compound & space group & case & expt. & theory & remark & surface energy [J/m²] \\
\hline
Cs₃AgI₂(101̄1) surface & P3̄m1 & - & - & r2SCAN & - & 0.16 \\
Zn₂GaMoN₄(100) surface & Pmn2₁ & - & - & r2SCAN & - & 0.77 \\
TaAs & I41md & (103) surface & - & r2SCAN & - & 1.86 \\
Lu₂Ta₃ReRu₈OsSn₅(31̄0) surface & P1 & - & - & r2SCAN & - & 2.13 \\
cubic lanthana(110) surface & Ia3̄ & - & - & r2SCAN & - & 0.92 \\
Ba₃Cd₂Sc₂As₂O₅(105) surface & I4/mmm & - & - & r2SCAN & may be polar & 0.89 \\
Ni₉Ge(100) surface & P4/m & - & - & PBEsol & - & 2.40 \\
Cs₆O(NO₃)(N₃)₃(123̄2) surface & R3̄c & - & - & r²SCAN+rVV10 & perhaps lowered by a distortion & 0.21 \\
chalcopyrite zinc tin nitride(112) surface & - & - & - & PBEsol & - & 1.86 \\
Li₁₄MgF₁₆(110) surface & I4/mmm & - & - & r2SCAN & - & 0.84 \\
Ni₂Pd₁₆B₃(113̄) surface & C2/m & - & - & r2SCAN & - & 1.68 \\
lithium aluminum oxide(101) surface & I4̄2d & - & - & r2SCAN & - & 1.70 \\
BiInTe3 & R-3m & (0001) surface & - & r²SCAN+rVV10 & - & 0.17 \\
lanthanum difluoride(301) surface & I4/mmm & - & - & r2SCAN & - & 0.17 \\
ScCd₂Sn(111) surface & P4/mmm & - & - & r²SCAN+rVV10 & - & 1.05 \\
V₃W₂B₄C₃(202̄3) surface & P6̄m2 & - & - & r2SCAN & - & 2.91 \\
MnOs₂O₆(101̄) surface & C2/m & - & - & r2SCAN & - & 1.39 \\
NaIn₃(011) surface & Pnma & - & - & r2SCAN & - & 0.41 \\
CaMnSiO₅(100) surface & C2/c & - & - & r²SCAN+U & - & 0.91 \\
Ba₂BiNbO₆(110) surface & Fm3̄m & - & - & r2SCAN & - & 0.71 \\
Ti₄VNi₂Cu(301) surface & P4/mmm & - & - & r2SCAN & - & 2.10 \\
La₂Pd₃Pb₅(010) surface & Cmc2₁ & - & - & r2SCAN & - & 0.61 \\
FrRaHgSb(110) surface & F4̄3m & - & - & r2SCAN & - & 0.26 \\
Ti₄Mn₂N(311) surface & Fd3̄m & - & - & r2SCAN & - & 2.18 \\
iron digermanide(101) surface & I4/mcm & - & - & r2SCAN & - & 1.04 \\
BiInSe₂(101̄7) surface & R3̄m & - & - & r²SCAN+rVV10 & - & 0.38 \\
Nb6WBi & I4/mmm & (110) surface & - & r2SCAN & - & 1.61 \\
silicon dioxide(111) surface & Cmc2₁ & - & SiO2 (phase not stated): mean surface energy = 0.287 J/m² & r²SCAN+rVV10 & may be polar & 1.66 \\
Bi₂FeO₅(101̄) surface & P1 & - & - & r2SCAN & perhaps lowered by a distortion & 0.40 \\
Li2Ca2NdYF12 & C2 & (131) surface & - & r2SCAN & - & 0.47 \\
Ru₅PdGa₆(101) surface & Immm & - & - & r2SCAN & - & 2.06 \\
NbV2In & Fm-3m & (110) surface & - & PBEsol & - & 2.19 \\